r2SCAN+rVV10 run on NaLi11P4 [R-3m] finished: formation enthalpy = -0.7 eV per atom
r2SCAN+rVV10 run on Be2SiTe4 [I-4, No. 82] finished: formation enthalpy = -0.3 eV per atom
r²SCAN run on Be2PN3 [Cc, No. 9] finished: formation enthalpy = -1.2 eV per atom
r²SCAN run on Y4Pt4O13 [Imm2] finished: formation enthalpy = -2.2 eV per atom
r²SCAN run on TiNi8Ga3 [Pm] finished: formation enthalpy = -0.4 eV per atom
r²SCAN run on Hf4Zr6Rh9AuSn2Bi8 [P-4] finished: formation enthalpy = -0.8 eV per atom
r²SCAN run on TiTa5Re4 [P4/mmm] finished: formation enthalpy = -0.5 eV per atom
r2SCAN+U run on VNa2O3 [Cmc2_1, No. 36] finished: formation enthalpy = -2.3 eV per atom
HSE06 run on Al4GaN5 [R3m, No. 160] finished: formation enthalpy = -1.3 eV per atom
r2SCAN+rVV10 run on BiMg2KSe [P2_1/c, No. 14] finished: formation enthalpy = -0.9 eV per atom
r²SCAN run on AuTlO2 [Imma, No. 74] finished: formation enthalpy = -0.5 eV per atom
r2SCAN+rVV10 run on AlGe2Si2As [P3m1] finished: formation enthalpy = -0.2 eV per atom